## (101) RuNiSi$_4$ surface (P4/mmm, #123), 6.4 Å slab
r²SCAN+rVV10 results
surface energy σ: 1.42 J m⁻²

## (100) GeZrO$_4$ surface (Cmmm, #65), 13.2 Å slab
rigid-ion Morse (force field) results
surface energy σ: 2.29 J m⁻²

## (11-20) rhombohedral germanium monotelluride surface, 4.2 Å slab
DFT-LDA results
surface energy σ: 0.37 J m⁻²

## (101) KFe$_2$As$_2$ surface (I4/mmm, #139), 3.6 Å slab
AM05 results
remark: doubtful: it includes the strain energy of another functional's geometry
surface energy σ: 1.03 J m⁻²

## (110) YInN$_2$ surface (P4/mmm, #123), 4.8 Å slab
DFT-LDA results
remark: doubtful: it includes the strain energy of another functional's geometry
surface energy σ: 1.07 J m⁻²

## (11-20) MgCd$_2$Te$_3$ surface (P3m1, #156), 9.3 Å slab
DFT-LDA results
remark: doubtful: it includes the strain energy of another functional's geometry
surface energy σ: 0.38 J m⁻²

## WSiC2 (P63mc), (11-20) surface, 4.6 Å film
r²SCAN+SOC results
remark: doubtful: it includes the strain energy of another functional's geometry
surface energy σ: 1.97 J m⁻²

## (100) Mg$_3$SSe$_2$ surface (I-4m2, #119), 4.1 Å slab
PBE+D3(BJ) results
remark: doubtful: it includes the strain energy of another functional's geometry
surface energy σ: 0.62 J m⁻²

## (010) SnGe$_2$Te$_3$ surface (Cm, #8), 6.5 Å slab
DFT-LDA results
remark: doubtful: it includes the strain energy of another functional's geometry
surface energy σ: 0.48 J m⁻²

## (100) SrIn$_2$Al$_2$ surface (Imm2, #44), 7.1 Å slab
DFT (PBE) results
surface energy σ: 0.60 J m⁻²

## (110) zinc-blende mercuric telluride surface, 9.4 Å slab
DFT (PBE) results
surface energy σ: 0.11 J m⁻²

## (11-20) delafossite copper gallium oxide surface, 4.5 Å slab
r²SCAN+D4 results
surface energy σ: 1.46 J m⁻²

## (110) half-Heusler ZrCoBi surface, 8.8 Å slab
SCAN results
remark: doubtful: it includes the strain energy of another functional's geometry
surface energy σ: 1.67 J m⁻²

## TaVC2 (R-3m), (11-20) surface, 9.2 Å film
PET-MAD-S 1.6 (machine-learned potential) results
surface energy σ: 3.50 J m⁻²

## (001) PtPdSe$_4$ surface (P2$_1$/c, #14), 5.9 Å slab
DFT (PBEsol) results
surface energy σ: 0.38 J m⁻²

## (110) indium(III) antimonide surface, 4.7 Å slab
DFT (PBE) results
surface energy σ: 0.29 J m⁻²